DFT results

bcc W(110) roughened by a half-monolayer strip of its own atoms between two straight steps (step separation ~12.9 Å, 71 Å² surface supercell) was studied in PBEsol + Boltzmann transport (remark: the same calculation in r2SCAN missed its lab check), where its non-specularity 1 − p of electron scattering (0 if specular) equals 0.525, its current-direction-averaged slope of film resistivity versus inverse thickness per surface, thick-film limit equals 7.04 μΩ cm nm, its (ρ − ρ_bulk)·t per surface of a thick film (current along [1-1-1], ∥ steps) equals 4.91 μΩ cm nm and its thick-film resistivity increase times thickness per surface for current along [1-12], perpendicular to the steps equals 9.19 μΩ cm nm.

self-trapped holes (a peroxide at charge +2) in amorphous In-Ga-Zn oxide (In:Ga:Zn = 5:1:6) (on atoms within a few Å of an O site at the top of the valence band, originally bonded to Zn at 1.99 Å, Zn at 2.01 Å, In at 2.10 Å, Zn at 2.17 Å) was studied in r2SCAN meta-GGA (remark: a learned potential made the glass; not checked against measurements, and a related check on crystals missed; one site in one model; the holes would rather be in the valence band), where its charge-state transition level (2+/0) under the CBM equals 1.48 eV and its charge-state transition level (2+/0) referenced to the VBM equals -0.38 eV.

Within a collision-limit estimate on ωB97M-V//PBE0-D3(BJ), the gas-phase reaction TaBr5 → TaBr4 + Br (remark: not checked against measurements) is found to have an upper bound on log10(k∞/s⁻¹) at 200 °C of -10.2, an upper bound on log10(k∞/s⁻¹) at 300 °C of -5.5 and an upper bound on log10(k∞/s⁻¹) at 400 °C of -2.2.

hexagonal PtPb (P63/mmc) was studied in RPBE (remark: not checked against measurements), where its ballistic conductance per unit area across the (0001) plane equals 0.613 ×10¹⁵ S/m², its ballistic conductance per unit area across the (10-10) plane equals 0.740 ×10¹⁵ S/m², its ballistic conductance per unit area across the (11-20) plane equals 0.740 ×10¹⁵ S/m², its ballistic conductance per unit area across the (10-11) plane equals 0.699 ×10¹⁵ S/m² and its direction-averaged specific Sharvin conductance equals 0.695 ×10¹⁵ S/m².

Within transition-state theory on rev-vdW-DF2//r2SCAN+rVV10, bis(cyclopentadienyl)dimethylhafnium adsorbed on a full inhibitor layer of bis(dimethylamino)dimethylsilane (bound by SiMe2(NMe2)2 + H* → SiC4H12N* + C2H7N; 2.1 per nm²) on amorphous SiO2 with 4.1×10¹⁴ OH/cm² (1.45 nm² slab cell, gas phase at 10 Pa) (remark: not checked against measurements; one patch of a glass that a learned potential made; the slab has a lower form; with estimated vibrations) is found to have a log10 of the fractional coverage of physisorbed or chemisorbed intact molecules in equilibrium with the gas at 250 °C, not counting reactions of -7.2.

A Cl atom (bonded to Zr, and to Cu of the surface; one of 4 alike) of intact adsorbed ZrCl4 on bare Cu(111) slab (1.14 nm⁻² coverage) was studied in PBEsol ΔSCF on r2SCAN+rVV10 geometries (remark: not checked against measurements), where its Cl 2p3/2 BE shift (after adding the work function of the surface without adsorbates, reference: Cl attached to Zr in ZrCl4 vapor) equals -2.63 eV.

amorphous Al2O3 bearing 7.2 OH per nm², with adsorbed CHF3 (0.90 intact molecules per nm²) was studied in HSE06-D3//r2SCAN+rVV10 (remark: not checked against measurements; one small patch, and a learned potential made the glass; the surface is metastable, as it has a lower form), where its adsorption energy, defined as E(adsorbate/surface) − E(surface) − E(free adsorbate) equals -0.40 eV.

Within ωB97M-V//ωB97X-D3(BJ), Br atom elimination from RuBr(CO)4 upon gas-phase electron capture to leave the Ru(CO)4⁻ anion (remark: not checked against measurements) is found to have a 0 K thermochemical limit for the reaction of 0.72 eV.

The reaction Si-N + NH3 → Si-NH2 + H-N of one molecule with one Si-N bond in amorphous SiOCN containing 11 atomic percent hydrogen (modeled as Si40O40N18C10H14) (one typical scissile bond of 1.73 Å, first coordination shell of the attacked Si: 2 O, 1 N, 1 C, of the leaving N: 3 Si at 116° and 118° from the bond) was studied in rev-vdW-DF2 on r2SCAN+rVV10 geometries (remark: not checked against measurements; the glass is a bond-switching model), where its energy of the pre-reaction complex relative to the gas-phase molecule and the bare glass equals -0.64 eV.

The reaction H* + H* → H2(g) (recombinative desorption) at facing atoms of two dimer rows (Si-H and Si-H) on clean Si(001)-(2×1) apart from the reaction site (2.36 nm² slab cell) was studied in HSE06-D3(BJ)//r2SCAN+rVV10 (remark: not checked against measurements; a bare dimer is flat rather than buckled in some state; a state with two lone dangling bonds may have a lower, spin-polarized form; includes a rearrangement after desorption; its electronic state is in doubt), where its E_des of the gaseous product equals -0.27 eV.

SiH3I* → SiH2I* + H* on Mo(111) was studied in rev-vdW-DF2 (remark: this method missed its lab check; it probably has a faster way to split; only an estimate, as no saddle converged; a reactant or product has no intact minimum), where its transition-state energy relative to the gas-phase reactant equals -2.22 eV.

Within r2SCAN on r2SCAN+rVV10 geometries, a freestanding Hf0.5Zr0.5O2 membrane with (110) faces and 6 cation layers, derived from the tetragonal P42/nmc polymorph (indexed using lattice parameters 3.6, 3.6 and 5.2 Å, Hf planes alternating with Zr planes, 1 additional peroxidic O per 26 Å² on each of the two surfaces) (remark: not checked against measurements) is found to have an energy of the parent bulk crystal relative to the bulk monoclinic (P21/c) phase of 114.1 meV per cation.

the gas-phase reaction Mg(EtCp)2 + HF → Mg(EtCp)F + EtCpH was studied in transition-state theory on r2SCAN-D4//PBE0-D3(BJ) (remark: not checked against measurements; the saddle lies below the separated products; the reactants first form a complex; the barrier from the reactants' complex may be much higher; at the collision or kT/h limit), where its log10 of the effective first-order rate constant in s⁻¹ for 100 Pa of coreactant at 200 °C equals 6.9 and its log10 of the effective first-order rate constant in s⁻¹ for 100 Pa of coreactant at 300 °C equals 6.9.

the reaction Ru(Me-amd)2(CO)2(g) + SiH3N(CH3)2(g) → RuSi(s) + 2 CH3NCCH2(g) + CH3NCH2(g) + 2 HCN(g) + 2 CO(g) + 5 H2(g) (Me-amd: N,N'-dimethylacetamidinate) was studied in rev-vdW-DF2 (remark: this method missed its lab check, putting depositions too far uphill), where its reaction energy without zero-point or thermal corrections equals 9.09 eV, its Gibbs free energy change at 200 °C for gaseous reactants and products each at 1 bar equals 1.07 eV, its Gibbs free energy change at 300 °C for gaseous reactants and products each at 1 bar equals -0.32 eV and its Gibbs free energy change at 400 °C for gaseous reactants and products each at 1 bar equals -1.72 eV.

Within r2SCAN+rVV10, the reaction SiH4(g) + Cl* → SiH3* + HCl(g) (exchange with a surface group; the two bonds swap partners) at a surface Ge atom next to Ge on Cl-covered Si(001)-2×1 (2.36 nm² cell) (remark: not checked against measurements; other bonds change too) is found to have an energy change on going from the separated reactants to the separated products of 0.20 eV and a reaction energy ΔE, separated reactants → adsorbed products (before desorption) of 0.31 eV.

The tin–nitrogen complex (Sn_Hf–N_i) in monoclinic hafnium oxide (defect charge -1, O site with CN = 3, C1 point symmetry) was studied in r2SCAN meta-GGA, where its length of the defect's N-O bond equals 1.450 Å and its total spin moment m_spin equals 0 μ_B.